Computed values

Ag₃P₇Si [P2₁/m], conduction-band electrons / HSE06 + spin-orbit coupling / peak thermoelectric power factor per relaxation time at 300 K for a thermopower magnitude of 100 μV/K or more: 8.1 ×10¹⁰ W/(m K² s)
h-MgO [P63/mmc], electrons / HSE06 + spin-orbit coupling / maximum PF/τ at 300 K: 2.6 ×10¹⁰ W/(m K² s) / maximum PF/τ at 600 K: 7.1 ×10¹⁰ W/(m K² s) / maximum PF/τ at 900 K: 13 ×10¹⁰ W/(m K² s)
C₂CaO₆Zn [R3̄], conduction-band electrons / HSE06 + spin-orbit coupling / maximum PF/τ at 300 K: 4.7 ×10¹⁰ W/(m K² s) / maximum PF/τ at 600 K: 13 ×10¹⁰ W/(m K² s) / maximum PF/τ at 900 K: 22 ×10¹⁰ W/(m K² s)
Cu₂Se₂SiTe₂Zn [C2], conduction-band electrons / r2SCAN + spin-orbit coupling (remark: The undoped crystal's own electrons and holes change the coefficient by 10 μV/K or more up to 10¹⁸ per cm³ at 900 K, and the second set's often at heavier doping and lower temperature too. Those values hang on the gap, and on giving electrons and holes the same relaxation time. r2SCAN usually makes a gap too narrow. HSE06 gives these bands a gap of 1.24 eV) / maximum PF/τ at 300 K: 4.9 ×10¹⁰ W/(m K² s) / maximum PF/τ at 600 K: 15 ×10¹⁰ W/(m K² s) / maximum PF/τ at 900 K: 29 ×10¹⁰ W/(m K² s)
AuLaO₃Sr [Cmcm], conduction-band electrons / r2SCAN + spin-orbit coupling / maximum PF/τ at 300 K: 12 ×10¹⁰ W/(m K² s) / maximum PF/τ at 600 K: 23 ×10¹⁰ W/(m K² s) / maximum PF/τ at 900 K: 33 ×10¹⁰ W/(m K² s)
ordered MgSn₀.₅Si₀.₅N₂ [I4̄2m], conduction-band electrons / HSE06 + spin-orbit coupling / maximum PF/τ at 300 K: 2.1 ×10¹⁰ W/(m K² s) / maximum PF/τ at 600 K: 5.8 ×10¹⁰ W/(m K² s) / maximum PF/τ at 900 K: 10 ×10¹⁰ W/(m K² s)
NOP [I2₁2₁2₁], conduction-band electrons / HSE06 + spin-orbit coupling / maximum PF/τ at 300 K: 9.3 ×10¹⁰ W/(m K² s) / maximum PF/τ at 600 K: 27 ×10¹⁰ W/(m K² s) / maximum PF/τ at 900 K: 47 ×10¹⁰ W/(m K² s)
Ge₂N₂O [Cmc2₁], hole transport / HSE06 + spin-orbit coupling / maximum PF/τ at 300 K: 12 ×10¹⁰ W/(m K² s) / maximum PF/τ at 600 K: 26 ×10¹⁰ W/(m K² s) / maximum PF/τ at 900 K: 35 ×10¹⁰ W/(m K² s)
S₃SiTl₂ [P1̄], conduction-band electrons / HSE06 + spin-orbit coupling / maximum PF/τ at 300 K: 16 ×10¹⁰ W/(m K² s) / maximum PF/τ at 600 K: 31 ×10¹⁰ W/(m K² s) / maximum PF/τ at 900 K: 41 ×10¹⁰ W/(m K² s)
CdAlSbTe [R3m], electrons / r2SCAN + spin-orbit coupling / peak thermoelectric power factor per relaxation time at 300 K for a thermopower magnitude of 100 μV/K or more: 8.9 ×10¹⁰ W/(m K² s) / peak thermoelectric power factor per relaxation time at 600 K for a thermopower magnitude of 100 μV/K or more: 45 ×10¹⁰ W/(m K² s)
O₆PdPt₂Sr [Cmmm], hole transport / HSE06 + spin-orbit coupling / maximum PF/τ at 300 K: 22 ×10¹⁰ W/(m K² s) / maximum PF/τ at 600 K: 39 ×10¹⁰ W/(m K² s) / maximum PF/τ at 900 K: 50 ×10¹⁰ W/(m K² s)
Cd₄F₆O [P4₂/nmc], hole transport / HSE06 + spin-orbit coupling (remark: The holes are so heavy that they may hop rather than move in bands, which the calculation assumes) / maximum PF/τ at 300 K: 14 ×10¹⁰ W/(m K² s) / maximum PF/τ at 600 K: 14 ×10¹⁰ W/(m K² s) / maximum PF/τ at 900 K: 12 ×10¹⁰ W/(m K² s)
ClNdTe [P4/nmm], hole transport / HSE06 / maximum PF/τ at 300 K: 12 ×10¹⁰ W/(m K² s) / maximum PF/τ at 600 K: 25 ×10¹⁰ W/(m K² s) / maximum PF/τ at 900 K: 36 ×10¹⁰ W/(m K² s)
BRh [P6₃/mmc], hole transport / r2SCAN + spin-orbit coupling (remark: The undoped crystal's own electrons and holes change the coefficient by 10 μV/K or more up to 10²¹ per cm³ at 300 K, up to 10²¹ at 600 K and up to 10²¹ at 900 K, and the second set's often at heavier doping and lower temperature too. Those values hang on the overlap, and on giving electrons and holes the same relaxation time. r2SCAN can close a real gap. HSE06 gives these bands no gap) / maximum PF/τ at 300 K: 0.017 ×10¹⁰ W/(m K² s) / maximum PF/τ at 600 K: 0.011 ×10¹⁰ W/(m K² s) / maximum PF/τ at 900 K: 0.00068 ×10¹⁰ W/(m K² s)
ZnIn2SnAs4 [I-42m], electrons / HSE06 + spin-orbit coupling / peak thermoelectric power factor per relaxation time at 900 K for a thermopower magnitude of 100 μV/K or more: 3.9 ×10¹⁰ W/(m K² s)
HgSnTe₄Tl₂ [I4̄2m], conduction-band electrons / HSE06 + spin-orbit coupling / maximum PF/τ at 300 K: 8.6 ×10¹⁰ W/(m K² s) / maximum PF/τ at 600 K: 26 ×10¹⁰ W/(m K² s) / maximum PF/τ at 900 K: 46 ×10¹⁰ W/(m K² s)
rhombohedral FNdO [R3̄m], hole transport / HSE06 / maximum PF/τ at 300 K: 18 ×10¹⁰ W/(m K² s) / maximum PF/τ at 600 K: 32 ×10¹⁰ W/(m K² s) / maximum PF/τ at 900 K: 38 ×10¹⁰ W/(m K² s)
S₂Se [P1], conduction-band electrons / r2SCAN + spin-orbit coupling / peak thermoelectric power factor per relaxation time at 300 K for a thermopower magnitude of 100 μV/K or more: 6.1 ×10¹⁰ W/(m K² s)
B₂CaO₆Sr₂ [C2/m], conduction-band electrons / HSE06 + spin-orbit coupling / maximum PF/τ at 300 K: 3.2 ×10¹⁰ W/(m K² s) / maximum PF/τ at 600 K: 8.9 ×10¹⁰ W/(m K² s) / maximum PF/τ at 900 K: 16 ×10¹⁰ W/(m K² s)
LaO₁₁Sr₂Ta₃ [Immm], conduction-band electrons / HSE06 + spin-orbit coupling / maximum PF/τ at 300 K: 8.5 ×10¹⁰ W/(m K² s) / maximum PF/τ at 600 K: 21 ×10¹⁰ W/(m K² s) / maximum PF/τ at 900 K: 33 ×10¹⁰ W/(m K² s)
BPSe₄ [I4̄], conduction-band electrons / r2SCAN + spin-orbit coupling / maximum PF/τ at 300 K: 4.5 ×10¹⁰ W/(m K² s) / maximum PF/τ at 600 K: 12 ×10¹⁰ W/(m K² s) / maximum PF/τ at 900 K: 19 ×10¹⁰ W/(m K² s)
CsNdTe₂ [R3̄m], hole transport / HSE06 / maximum PF/τ at 300 K: 9.0 ×10¹⁰ W/(m K² s) / maximum PF/τ at 600 K: 20 ×10¹⁰ W/(m K² s) / maximum PF/τ at 900 K: 31 ×10¹⁰ W/(m K² s)
N₂SSe₂Y₄ [C2/m], hole transport / r2SCAN + spin-orbit coupling / maximum PF/τ at 300 K: 6.9 ×10¹⁰ W/(m K² s) / maximum PF/τ at 600 K: 18 ×10¹⁰ W/(m K² s) / maximum PF/τ at 900 K: 33 ×10¹⁰ W/(m K² s)
BeCdSn2As4 [I-42m], holes / HSE06 + spin-orbit coupling / maximum PF/τ at 300 K: 8.1 ×10¹⁰ W/(m K² s) / maximum PF/τ at 600 K: 28 ×10¹⁰ W/(m K² s) / maximum PF/τ at 900 K: 53 ×10¹⁰ W/(m K² s)